Li7Ge2B3O12 (I-4) / B3LYP / volume 9 Å³/atom
rhombohedral barium bismuthate (No. 146) / r2SCAN meta-GGA / shear modulus 22 GPa / Young's modulus 61 GPa
monoclinic Cs₂TeBrClF₄ (No. 15) / r2SCAN meta-GGA / formation energy -2.2 eV/atom
tetragonal K₇CuTa₈O₂₄ (No. 99) / r2SCAN meta-GGA / formation energy -2.8 eV/atom
trigonal CsNb₁₂C₈Se₈ (No. 164) / r2SCAN meta-GGA / magnetic moment 0.0 μB/atom
orthorhombic LiAlW₂N₄ (No. 58) / r2SCAN meta-GGA / density 10.49 g/cm³ / energy above competing phases -59 meV/atom / cohesive energy 6.07 eV/atom
trigonal Y₄HfN₅ (No. 164) / r2SCAN meta-GGA / shear modulus 135 GPa / Young's modulus 327 GPa
CrAl2C2 (C2), (31-1) surface / r2SCAN meta-GGA / surface energy 1.6 J/m2
tetragonal BaSrCoUO₆ (No. 86) / r2SCAN+U / free energy of adsorbed OH 0.31 eV / overpotential of oxygen evolution 0.42 V / free energy of the step from OH to O 1.52 eV / distance from 1.6 eV of the free energy of the step from OH to O 0.08 eV
rhombohedral CdIn₃As₃Te (No. 160) / r2SCAN+rVV10 / density 5.65 g/cm³ / energy above competing phases 50 meV/atom / cohesive energy 2.96 eV/atom
NiPtGeSi (P21/m), (102) surface, no spin / r2SCAN meta-GGA / work function 4.7 eV
Ag11V12IF72 (P2/m) / HSE06 hybrid DFT / calculated least direct gap 1.20 eV / calculated band gap with spin-orbit coupling 1.04 eV